crystal, space group, system, functional, result
CsOH (cesium hydroxide), "Pnma, #62", n-type conduction, HSE06 + spin-orbit coupling, "S (900 K, doping 1e+18 cm⁻³) -566 μV K⁻¹; S (900 K, doping 1e+19 cm⁻³) -372 μV K⁻¹; S (900 K, doping 1e+20 cm⁻³) -206 μV K⁻¹; S (900 K, doping 1e+21 cm⁻³) -90 μV K⁻¹"
VFe4AlSi2, R-3m, electrons, HSE06 + spin-orbit coupling, "S (900 K, doping 1e+18 cm⁻³) -745 μV K⁻¹; S (900 K, doping 1e+19 cm⁻³) -696 μV K⁻¹; S (900 K, doping 1e+20 cm⁻³) -499 μV K⁻¹; S (900 K, doping 1e+21 cm⁻³) -305 μV K⁻¹"
Ru4Al3B2, "P4/mmm, #123", n-type conduction, HSE06 + spin-orbit coupling, "S (900 K, doping 1e+18 cm⁻³) 3 μV K⁻¹; S (900 K, doping 1e+19 cm⁻³) 3 μV K⁻¹; S (900 K, doping 1e+20 cm⁻³) 3 μV K⁻¹; S (900 K, doping 1e+21 cm⁻³) 3 μV K⁻¹"
Ba2Si (dibarium silicide), "Pnma, #62", hole-type charge carriers, HSE06 + spin-orbit coupling, "S (900 K, doping 1e+18 cm⁻³) -23 μV K⁻¹"